Computed values

- ScPd$_2$Ni (space group P4/mmm), ferromagnetic (100) sheets with alternating magnetization: r²SCAN (remark: doubtful: it includes the strain energy of another functional's geometry) relative energy E$_{rel}$ (FM-initialized state taken as zero) 14.46 meV per Ni atom
- Pt$_5$Ni (space group P4/mmm), nonmagnetic calculation: HSE (remark: doubtful: it includes the strain energy of another functional's geometry) relative energy E$_{rel}$ (FM-initialized state taken as zero) 882.0 meV per Ni atom
- Ni$_2$ZrSnO$_6$ (space group R3), nonmagnetic calculation: optB88-vdW (remark: doubtful: it includes the strain energy of another functional's geometry) relative energy E$_{rel}$ (FM-initialized state taken as zero) 416.5 meV per Ni atom
- Pd$_3$NiAu$_2$ (space group P4/mmm), ferromagnetic (100) sheets with alternating magnetization: BLYP (remark: doubtful: it includes the strain energy of another functional's geometry) relative energy E$_{rel}$ (FM-initialized state taken as zero) 84.15 meV per Ni atom
- L12 PtNi$_3$ (space group Pm-3m), nonmagnetic calculation: HSE (remark: doubtful: it includes the strain energy of another functional's geometry) relative energy E$_{rel}$ (FM-initialized state taken as zero) 406.2 meV per Ni atom
- Pt$_2$NiZn (space group I4/mmm), nonmagnetic calculation: r²SCAN relative energy E$_{rel}$ (FM-initialized state taken as zero) 201.9 meV per Ni atom
- K$_2$NiPbO$_4$ (space group P2/m), nonmagnetic calculation: r²SCAN relative energy E$_{rel}$ (FM-initialized state taken as zero) 1495 meV per Ni atom
- PtPd$_2$Ni$_4$ (space group R3m), nonmagnetic calculation: TM (remark: doubtful: it includes the strain energy of another functional's geometry) relative energy E$_{rel}$ (FM-initialized state taken as zero) 110.5 meV per Ni atom